DFT results

A neutral B vacancy (next to 3 As and 1 Sb) in B6P2AsSb3 (P3m1) (48-atom cell) was studied in HSE06, where its calculated gap between filled and empty levels equals 0.000 eV.
Ba2Ga4PSe7 (P2) (far pair) was studied in HISS, where its calculated gap between filled and empty levels equals 1.212 eV, its net spin moment of the cell equals 2 μB and its largest spin moment on one atom equals 0.473 μB.
A neutral gallium monovacancy (site 2 of 7) in Ga7As6Sb (Cm) (42-atom host supercell) was studied in r2SCAN, where its calculated gap between filled and empty levels equals 0.000 eV.
A cadmium substitutional on zinc in ZnIn2SnAs4 (I-42m) (1-in-4 replacement) was studied in r2SCAN, where its calculated gap between filled and empty levels equals 0.136 eV.
A neutral lead antisite on the sulfur site in Pb6S2SeTe3 (C2/m) (36-atom host supercell) was studied in HSE06, where its calculated gap between filled and empty levels equals 0.000 eV.
A neutral cadmium monovacancy (site 3 of 3) in MgCd3S3Se (P3m1) (32-atom host supercell) was studied in BLYP, where its calculated gap between filled and empty levels equals 0.000 eV.
MgV2P2O10 (C2/m) was studied in HSE06, where its calculated gap between filled and empty levels equals 3.691 eV and its largest spin moment on one atom equals 0.782 μB.
A neutral gallium antisite on the antimony site (site 1 of 7) in Ga5Al2Sb7 (R3m) (42-atom host supercell) was studied in r2SCAN, where its calculated gap between filled and empty levels equals 0.000 eV and its calculated widest gap near the Fermi level equals 0.233 eV.
Within DD-r2SCANH, a neutral Sb vacancy in Ba2AgSbO6 (I4/m) (50-atom cell) is found to have a calculated gap between filled and empty levels of 0.849 eV, a net spin moment of the cell of 3 μB and a largest spin moment on one atom of 0.700 μB.
Within HSE06, an arsenic substitutional on sulfur (site 3 of 4) in Pb5Sn3S4Se4 (Pmm2) (with 12.5% arsenic) is found to have a calculated gap between filled and empty levels of 0.000 eV.
A phosphorus substitutional on oxygen (next to 4 Zn) in ordered Mg0.125Zn0.875O (I-42m) (1-in-16 replacement) was studied in vdW-DF-C09, where its calculated gap between filled and empty levels equals 0.000 eV.
A neutral hafnium monovacancy in HfTiSnS6 (P3m1) (36-atom host supercell) was studied in r2SCAN+D3(BJ)-ATM (remark: doubtful: the moment doesn't fit the electron count, so bands are partly filled on this k-mesh), where its calculated gap between filled and empty levels equals 0.000 eV.
H2FePO5 (C2/c) was studied in optPBE-vdW (remark: not the ground state), where its calculated gap between filled and empty levels equals 0.124 eV.
A silicon substitutional on phosphorus (next to 4 Al) in In3Al3P2As4 (P3m1) (1-in-6 replacement) was studied in DD-RSH-CAM, where its calculated gap between filled and empty levels equals 0.000 eV.
Within DD-RSH-CAM, a bismuth substitutional on tin in Sn2ZrF8 (C2/m) (1-in-6 replacement) is found to have a calculated gap between filled and empty levels of 4.035 eV and a net spin moment of the cell of 1 μB.
A germanium substitutional on boron (site 2 of 2) in LiZnBO3 (P-1) (1-in-8 replacement) was studied in PBE0, where its calculated gap between filled and empty levels equals 2.862 eV, its net spin moment of the cell equals 1 μB and its largest spin moment on one atom equals 0.128 μB.
Si13C (Imm2) was studied in PBEsol, where its calculated gap between filled and empty levels equals 0.000 eV.
A neutral antimony monovacancy in Bi2Sb2Te3 (R-3m) (28-atom host supercell) was studied in PBEsol, where its calculated gap between filled and empty levels equals 0.000 eV.
A neutral Sn vacancy in Pb3SnS4 (P21/m) (32-atom cell) was studied in PBEsol, where its calculated gap between filled and empty levels equals 0.000 eV.
Within r2SCAN, an iridium substitutional on strontium (6-fold site) in Sr3SiO5 (P4/ncc) (1-in-12 replacement) is found to have a calculated gap between filled and empty levels of 0.611 eV.
Within BLYP, In4Ga2PAs5 (Pmm2) is found to have a calculated gap between filled and empty levels of 0.016 eV.
Within DSH, a neutral boron monovacancy (3-fold site) in K3B6O10Cl (R3m) (60-atom host supercell) is found to have a calculated gap between filled and empty levels of 7.056 eV, a net spin moment of the cell of 1 μB and a largest spin moment on one atom of 0.776 μB.
Te substituting for Mg in ilmenite-type MgGeO3 (R-3) (1 in 8) was studied in LAK, where its calculated gap between filled and empty levels equals 1.742 eV.
An indium substitutional on silicon in stannite-type Cu2HgSiTe4 (1-in-5 replacement) was studied in PBEsol, where its calculated gap between filled and empty levels equals 0.000 eV.
Within HSE06, CuGe2As3 (Cc) is found to have a calculated gap between filled and empty levels of 0.186 eV.
Cr substituting for Ti (site 1 of 2) in hexagonal BaTiO3 (P63/mmc) (1 in 6) was studied in HSE06, where its calculated gap between filled and empty levels equals 1.618 eV, its net spin moment of the cell equals 2 μB and its largest spin moment on one atom equals 2.034 μB.
Within HSE06, a neutral O vacancy (site 2 of 4) in YTiSi2O7 (C2) (33-atom cell) is found to have a calculated gap between filled and empty levels of 2.946 eV, a net spin moment of the cell of 3 μB and a largest spin moment on one atom of 0.773 μB.
A neutral Ge-on-Co antisite in TiIrCoGe (I-4m2) (32-atom cell) was studied in HSE06, where its calculated gap between filled and empty levels equals 0.000 eV.
A neutral native oxygen interstitial in Fe2P2O7 (P2_1/c) (44-atom host supercell) was studied in r2SCAN, where its calculated gap between filled and empty levels equals 0.054 eV.
ordered Sn0.2Si0.8 (C2/m) was studied in PBEsol, where its calculated gap between filled and empty levels equals 0.152 eV and its calculated widest gap near the Fermi level equals 0.229 eV.
Within HSE06, In5GaNAs5 (P1) is found to have a calculated gap between filled and empty levels of 0.072 eV.
A neutral native chlorine interstitial in RbGeVCl6 (P312) (27-atom host supercell) was studied in HSEsol, where its calculated gap between filled and empty levels equals 0.750 eV, its net spin moment of the cell equals 5 μB and its largest spin moment on one atom equals 1.754 μB.